Calculated properties

Q: What does DFT-PBEsol give for TaNbZn (space group P4/nmm) (remark: without LO-TO splitting)?
A: The highest Γ-point phonon frequency is 220 cm-1.

Task: estimate the SevenNet-l3i5 (machine-learned potential) result for SnIn2Au2Sb (space group R3m) (remark: without LO-TO splitting).
Answer: highest Γ-point phonon frequency 109 cm-1

Q: What does DFT-HSE06 give for Ga2CuLiSe4 (space group I-42m) (+0.5% uniaxial strain along [100]) (remark: without LO-TO splitting)?
A: The highest Γ-point phonon frequency is 372 cm-1.

Task: estimate the DFT-PBEsol result for Cd3Mg2S3Se2 (space group R3m) (+3% biaxial strain in the (0001) plane, other dimensions held) (remark: without LO-TO splitting).
Answer: highest Γ-point phonon frequency 334 cm-1

Q: What does DFT-PBEsol give for TlIrFeHf (space group F-43m) (remark: without LO-TO splitting)?
A: The highest Γ-point phonon frequency is 195 cm-1.

Q: What does HSE12s give for ZrSc2N3 (space group Immm) (remark: without LO-TO splitting)?
A: The highest Γ-point phonon frequency is 574 cm-1.

Task: estimate the DFT-r2SCAN result for La2MgSiO6 (space group I4/m) (+2.4% biaxial strain in the (001) plane) (remark: without LO-TO splitting).
Answer: highest Γ-point phonon frequency 758 cm-1

Q: What does DFT-r2SCAN give for ordered Ga0.5Al0.5As (space group Pmm2) (remark: without LO-TO splitting)?
A: The highest Γ-point phonon frequency is 377 cm-1.

Q: What does DFT-r2SCAN give for Al3GaPAs3 (space group Pm) (remark: without LO-TO splitting)?
A: The highest Γ-point phonon frequency is 417 cm-1.

Task: estimate the PET-OMat-S (machine-learned potential) result for Mg2SiGeAs4 (space group I-4) (remark: without LO-TO splitting).
Answer: highest Γ-point phonon frequency 367 cm-1

Task: estimate the DFT-HSE06 result for GaLiSSe (space group I2_12_12_1) (-1% biaxial strain in the (010) plane) (remark: without LO-TO splitting).
Answer: highest Γ-point phonon frequency 363 cm-1

Q: What does DFT-PBEsol give for Ti2CuAl3 (space group Pm) (remark: doubtful: it relaxed to a cell whose proportions differ from the given one's by over 8%; without LO-TO splitting)?
A: The highest Γ-point phonon frequency is 374 cm-1.

Q: What does DFT-r2SCAN give for CdCu2SiSeTe3 (space group Cm) (remark: without LO-TO splitting)?
A: The highest Γ-point phonon frequency is 367 cm-1.

Q: What does PET-OMat-S (machine-learned potential) give for Ti3P4 (space group Pnma) (remark: without LO-TO splitting)?
A: The highest Γ-point phonon frequency is 472 cm-1.

Q: What does DFT-HSE06 give for WTa4 (space group R-3m) (on the lattice of V4W) (remark: without LO-TO splitting)?
A: The highest Γ-point phonon frequency is 257 cm-1.

Task: estimate the PET-MAD-S 1.6 (machine-learned potential) result for InAlAsBi (space group P222_1) (remark: without LO-TO splitting).
Answer: highest Γ-point phonon frequency 324 cm-1

Task: estimate the DFT-PBEsol result for CdSnN2 (space group I-42d) (remark: without LO-TO splitting).
Answer: highest Γ-point phonon frequency 651 cm-1

Task: estimate the DFT-r2SCAN result for Mg2Cd2Hg2TeS5 (space group C2) (+3% uniaxial strain along [010], other dimensions held) (remark: without LO-TO splitting).
Answer: highest Γ-point phonon frequency 327 cm-1

Task: estimate the DFT-PBEsol result for Sn2Ca (space group P-3m1) (+1.5% uniaxial strain along [11-20]) (remark: without LO-TO splitting).
Answer: highest Γ-point phonon frequency 159 cm-1

Q: What does DFT-PBEsol give for Ti3WN4 (space group Pmm2) (remark: without LO-TO splitting)?
A: The highest Γ-point phonon frequency is 664 cm-1.

Task: estimate the DFT-HSE06 result for Ga2CdTe2Se2 (space group C2) (remark: without LO-TO splitting).
Answer: highest Γ-point phonon frequency 240 cm-1

Task: estimate the MACE-MPA-0 (machine-learned potential) result for Sc2Sr3O7 (space group I4/mmm) (remark: without LO-TO splitting).
Answer: highest Γ-point phonon frequency 539 cm-1

Task: estimate the PET-OMat-S (machine-learned potential) result for Pd2PtMg (space group P4/mmm) (remark: without LO-TO splitting).
Answer: highest Γ-point phonon frequency 256 cm-1

Q: What does DFT-HSE06 give for Sr2CN2F2 (space group P-3m1) (+0.5% uniaxial strain along [1-100]) (remark: without LO-TO splitting)?
A: The highest Γ-point phonon frequency is 2151 cm-1.